InCu7O4 [C2/m], +0.75% biaxial strain in the (001) plane by PBEsol → lowest zone-center optical phonon frequency (negative if imaginary) 33.05 cm-1
O$_{3}$Sc$_{2}$ [R3m] by rigid-ion Morse (force field) → lowest zone-center optical phonon frequency (negative if imaginary) 162.5 cm-1
ordered In$_{0.6}$Ga$_{0.4}$Sb [R3m] by MACE-MPA-0 (machine-learned potential) → lowest zone-center optical phonon frequency (negative if imaginary) 26.84 cm-1
Al$_{2}$Cu [I4/mmm], pressure: 3 GPa by EAM (force field) → lowest zone-center optical phonon frequency (negative if imaginary) 223.6 cm-1
ordered Sn$_{0.375}$Si$_{0.625}$ [P3m1] by GFN1-xTB (tight binding) → lowest zone-center optical phonon frequency (negative if imaginary) 22.01 cm-1
GaIn$_{2}$PSb$_{2}$ [Imm2] by PBEsol → lowest zone-center optical phonon frequency (negative if imaginary) 32.70 cm-1
CCd$_{4}$I$_{4}$ [I4/mmm] by SevenNet-l3i5 (machine-learned potential) → lowest zone-center optical phonon frequency (negative if imaginary) -47.43 cm-1
AgIn$_{2}$Sr [P4/mmm] by PBEsol → lowest zone-center optical phonon frequency (negative if imaginary) 72.04 cm-1
InNaO [P4/mmm] by SevenNet-0 (machine-learned potential) → lowest zone-center optical phonon frequency (negative if imaginary) 83.52 cm-1
Cr$_{2}$MnO$_{4}$ [I4$_{1}$md] by PET-OMat-S (machine-learned potential) (remark: doubtful) → lowest zone-center optical phonon frequency (negative if imaginary) 186.6 cm-1
CoNiSi4 [P4/mmm] by GFN1-xTB (tight binding) → lowest zone-center optical phonon frequency (negative if imaginary) -36.03 cm-1
Cl$_{3}$NiRb [P6$_{3}$/mmc], (0001)-plane biaxial strain: -3% by PET-OMat-S (machine-learned potential) → lowest zone-center optical phonon frequency (negative if imaginary) 34.79 cm-1
AgAu$_{2}$N [P4/mmm], (001)-plane biaxial strain: +1% by PBE → lowest zone-center optical phonon frequency (negative if imaginary) -25.58 cm-1
CMoSi [I4mm] by r2SCAN → lowest zone-center optical phonon frequency (negative if imaginary) 165.2 cm-1
trigonal Se [P3$_{2}$21], (10$\bar{1}$0)-plane biaxial strain: -0.8% by PBEsol+D3(BJ) → lowest zone-center optical phonon frequency (negative if imaginary) 128.8 cm-1
rutile HfO$_{2}$ by optB86b-vdW → lowest zone-center optical phonon frequency (negative if imaginary) 95.69 cm-1
Zn2STe [R3m] by MACE-MPA-0 (machine-learned potential) → lowest zone-center optical phonon frequency (negative if imaginary) 51.53 cm-1
zinc-blende AlAs [F-43m], +1.5% uniaxial strain along [111], other dimensions held by GFN1-xTB (tight binding) → lowest zone-center optical phonon frequency (negative if imaginary) 325.3 cm-1
Al$_{2}$Pt [I4/mmm], (001)-plane biaxial strain: -1% by PBE → lowest zone-center optical phonon frequency (negative if imaginary) 158.2 cm-1
fully lithiated graphite (C$_{6}$Li), +3% equibiaxial strain in (0001), other strain components zero by PBEsol → lowest zone-center optical phonon frequency (negative if imaginary) 229.4 cm-1
CaGeMgSe$_{3}$ [P$\bar{6}$] by PBE → lowest zone-center optical phonon frequency (negative if imaginary) -140.4 cm-1
PTaO4 [Cmmm], +1% uniaxial strain along [010] by PET-OMAD-S (machine-learned potential) → lowest zone-center optical phonon frequency (negative if imaginary) 159.4 cm-1
ordered Sn$_{0.25}$Si$_{0.25}$Ge$_{0.5}$ [Pmm2] by PBE → lowest zone-center optical phonon frequency (negative if imaginary) 71.00 cm-1
B$_{5}$InN$_{4}$P$_{2}$ [Amm2] by GFN1-xTB (tight binding) → lowest zone-center optical phonon frequency (negative if imaginary) -345.4 cm-1